ordered MnSi₀.₅Ge₀.₅ (P2₁), (001) in-plane biaxial strain of +1.6%, no out-of-plane cell relaxation
functional: r²SCAN
mean density of states in a window of roughly ±0.2 eV centred on EF: 0.417 states/eV per atom
spin polarization near EF: -16.46 %
maximum local spin moment: 2.554 μB

Zr₄Mo₃ (C2/m)
functional: r2SCAN-L
mean density of states in a window of roughly ±0.2 eV centred on EF: 1.206 states/eV per atom

Cu₃BiSe₄ (P-43m)
functional: r2SCAN+rVV10
mean density of states in a window of roughly ±0.2 eV centred on EF: 0.587 states/eV per atom

TlTe (I4/mcm), with the lattice vectors of TlSe
functional: BLYP
mean density of states in a window of roughly ±0.2 eV centred on EF: 0.169 states/eV per atom

ZrPdAuPb (F-43m)
functional: optB88-vdW
mean density of states in a window of roughly ±0.2 eV centred on EF: 0.436 states/eV per atom
average vF: 6.581 10⁵ m/s

V3Mo2 (R-3m), +3% uniaxial strain along [11-20]
functional: OFR2
mean density of states in a window of roughly ±0.2 eV centred on EF: 0.979 states/eV per atom

Nb₆FeBi₂ (P-62m)
functional: MS-B86bl
mean density of states in a window of roughly ±0.2 eV centred on EF: 0.755 states/eV per atom

SiGa (I-4m2)
functional: PBEsol
mean density of states in a window of roughly ±0.2 eV centred on EF: 0.432 states/eV per atom

Nb₂AlN (P6₃/mmc)
functional: PBEsol
mean density of states in a window of roughly ±0.2 eV centred on EF: 0.287 states/eV per atom

cubic perovskite SrTaO₃ (Pm-3m), biaxially strained by +1.5% in the (110) plane
functional: r2SCAN+SOC
mean density of states in a window of roughly ±0.2 eV centred on EF: 0.233 states/eV per atom
strain energy: 5.405 meV per atom
half-trace of the in-plane stress tensor (compression negative): 4.394 GPa

Sc₂FeIn (P4/mmm)
functional: AM05
mean density of states in a window of roughly ±0.2 eV centred on EF: 0.408 states/eV per atom
average vF: 4.325 10⁵ m/s

HgGe₃C₂ (P3m1)
functional: r²SCAN
mean density of states in a window of roughly ±0.2 eV centred on EF: 0.273 states/eV per atom